First-principles data

We ran r2SCAN+rVV10 on IrBr3Cl (space group Cc) and found that its magnitude of m_s(Ir) with SOC is 0.26 Bohr magnetons.
We ran r2SCAN+U+rVV10 on Cl8 Mn1 Tl2 U1 (space group P2/m) and found that its magnitude of m_s(Mn) with SOC is 4.38 Bohr magnetons, its magnitude of m_s(U) with SOC is 1.77 Bohr magnetons and its net spin moment with SOC is 6.89 μB per formula unit.
We ran DFT (r2SCAN) on Cr5 Ir1 (space group P4/mmm) and found that its magnitude of m_s(Ir) with SOC is 0.13 Bohr magnetons and its net spin moment with SOC is 3.01 μB per formula unit.
We ran DFT (r2SCAN) on Co5 Fe2 Ir1 (space group I4/mmm) and found that its magnitude of m_s(Fe) with SOC is 2.99 Bohr magnetons, its magnitude of m_s(Co) with SOC is 2.02 Bohr magnetons, its magnitude of m_s(Ir) with SOC is 0.81 Bohr magnetons and its net spin moment with SOC is 16.05 μB per formula unit.
We ran DFT (r2SCAN) on Hf2 Mn3 Ni1 (space group R3̄m) and found that its magnitude of m_s(Hf) with SOC is 0.65 Bohr magnetons, its magnitude of m_s(Mn) with SOC is 3.13 Bohr magnetons, its magnitude of m_s(Ni) with SOC is 0.62 Bohr magnetons and its net spin moment with SOC is 7.79 μB per formula unit.
We ran r2SCAN+rVV10 on Ca3EuBi2O (space group I4mm) and found that its magnitude of m_s(Eu) with SOC is 6.83 Bohr magnetons.
We ran DFT (r2SCAN) on F6 Ir1 Li1 Pd1 (space group P3̄1c) and found that its magnitude of m_s(Pd) with SOC is 1.34 Bohr magnetons.
We ran DFT (r2SCAN) on Am2 Ba1 S8 Si2 (space group Cc) and found that its magnitude of m_s(Am) with SOC is 5.67 Bohr magnetons and its net spin moment with SOC is 11.68 μB per formula unit.